Calculated properties

| compound | system | functional | remark | log10 of the net rate per site in s⁻¹, ignoring competing reactions (150 °C) | log10 of the net rate per site in s⁻¹, ignoring competing reactions (250 °C) | log10 of the net rate per site in s⁻¹, ignoring competing reactions (350 °C) |
|---|---|---|---|---|---|---|
| amorphous HfO2 with 6.7×10¹⁴ OH/cm² | reaction O-H* + LaCp3 → O-La(C5H5)2* + CpH (LaCp3 = tris(cyclopentadienyl)lanthanum) at a full inhibitor layer of (dimethylamino)trimethylsilane (bound by SiMe3(NMe2) + H* → SiC3H9* + C2H7N; 2.5 per nm²), A = 1.19 nm², P = 10 Pa | transition-state theory on rev-vdW-DF2//r²SCAN+rVV10 | not checked against measurements; one patch of a glass that a learned potential made; with estimated vibrations | -16.7 | -13.9 | -12.0 |